Computed values

CuAl2 in I4/mcm, no. 140, Ta randomly substituted for Al, defect-to-lattice-site ratio 6.2:100, corresponding to 9% of the aluminum positions by LDA on PBEsol geometries -> density of states at the Fermi level 0.38 states/(eV atom)